Computed values

Task: estimate the r2SCAN result for a Zn atom (bonded to 5 O at 2.05 to 2.22 Å) in a-InGaZnO4 (melt-quench model no. 6, without defects) (remark: such values missed their lab check; a learned potential made the glass).
Answer: C_Q (e²qQ/h) of ⁶⁷Zn 15.6 MHz and η_Q 0.45